First-principles data

## Ga$_{2}$SiTe(101) surface in I$\bar{4}$2d, tetragonal, half a layer of Ga termination above Te, from the bulk band edges
hybrid DFT (HSE06) results
ionization energy: 4.88 eV

## Sb$_{2}$Se$_{2}$S(0001) surface in R$\bar{3}$m, rhombohedral, Se termination above Sb, from the bulk band edges
hybrid DFT (HSE06) results
ionization energy: 5.18 eV

## thulium rhenium oxide Tm$_{6}$ReO$_{12}$ in R$\bar{3}$, rhombohedral, (14$\bar{5}$0) facet, Tm$_{2}$O$_{2}$ (out of Tm$_{6}$ReO$_{8}$) termination above 2 O, Tm$_{4}$ReO$_{6}$ (out of Tm$_{6}$ReO$_{8}$) and 2 O, from the bulk band edges
hybrid DFT (HSE06) results
remark: 4f levels left out
ionization energy: 3.18 eV

## Ag2InGaSe4 in I-4, (101) surface, ending in Ag over Se and Ag, from the bulk band edges
hybrid DFT (HSE06) results
ionization energy: 5.83 eV